Within HSE06 on r2SCAN geometries, an O atom (neighbours Ga at 1.85 Å (which has 5 O), Zn at 1.97 Å (5 O), Zn at 1.98 Å (5 O); 2.31 Å from the defect) with the most spin in its sphere at interstitial H (charge 0; as H on metal; nearest metals Zn at 1.8 Å, Zn at 1.8 Å, Zn at 2.8 Å, Ga at 3.1 Å and Ga at 3.1 Å) in low-density a-InGaZnO4 model with ρ = 5.53 g·cm⁻³ (remark: a learned potential made the glass; the structure isn't a minimum in HSE06; this form is never the stable one in HSE06) is found to have an oxygen-17 isotropic hyperfine coupling (HFC) of -32.0 MHz, a principal value of A(¹⁷O) with the smallest magnitude of 10.0 MHz, an oxygen-17 principal hyperfine parameter A of intermediate magnitude of 11.0 MHz and a largest-magnitude principal value of the ¹⁷O hyperfine tensor of -117 MHz.